r2SCAN meta-GGA run on Bi7Zr10 (P-31m) finished: K_0 = 103 GPa